We ran sX-LDA on the (112̄0) B₂PSb surface (space group R3m, No. 160) (thickness t = 6.9 Å) and found that its ionization energy is 5.6 eV.
We ran DFT-PBEsol on Mg₃La₄Ge (space group P4/mmm, No. 123) and found that its density of states within about 0.2 eV of the Fermi level is 0.954 states/eV per atom, its shear modulus (Hill average) is 22.99 GPa, its Young's modulus (Hill average) is 58.18 GPa, its elastic constant C11 is 65.29 GPa, its elastic constant C12 is 36.26 GPa and its elastic constant C13 is 31.24 GPa.
We ran DFT-r2SCAN on Sb substituting for Se (next to 2 Cd and 2 Hg) in MgCd2HgSe4 (space group Pmm2) (1 in 16) and found that its lattice constant a is 4.319 Å, its lattice constant b is 8.642 Å, its lattice constant c is 6.149 Å, its mean distance from the doped site to its 4 nearest neighbours is 2.730 Å and its change in volume per atom is 1.145 %.
When TiTa₂NbC₄ (space group P4mm, No. 99) is calculated with BEEF-vdW (remark: doubtful: it includes the strain energy of another functional's geometry), the energy of formation is -0.7 eV/atom.
When the (100) surface of TiRuAgAl (space group I-4m2) (5.6 Å film) is calculated with r²SCAN+rVV10, the surface energy is 2.2 J/m2.
When the (112̄0) Ga₂AlBAs₄ surface (space group R3m, No. 160) (thickness t = 9.6 Å) is calculated with SevenNet-0 (machine-learned potential), the surface energy is 0.3 J/m2.
We ran DFT-HSE06 on the (100) Ba₄PI₅ surface (space group C2/m, No. 12) (thickness t = 10.1 Å) and found that its calculated smallest direct gap is 2.560 eV.
When the (010) surface of AgH3NBr (space group P21/m) (5.9 Å film) is calculated with HISS, the ionization energy is 6.4 eV.